DFT results

At the r2SCAN+rVV10 level, a gain peak (mostly the antisymmetric C-H stretch of CH3 bonded to N; the lower in wavenumber of 2 such) in the infrared difference spectrum (after less before, reacting groups only, field normal to the surface, 20 cm-1 line width) of the step B-O-H* + Hf(NMe2)4 → B-O-Hf(NMe2)3* + HNMe2 (earlier: BCl3 binds at O-H and loses Cl as HCl, then H2O replaces the grafted group's Cl with OH, releasing HCl (twice)) on (101) surface of α-cristobalite SiO2 with 4.9 Q³ silanols/nm² (1.6 nm² surface cell) (remark: such values missed their lab check in r2SCAN+rVV10; the product may have lower forms) shows a harm. freq. of 2991 cm-1.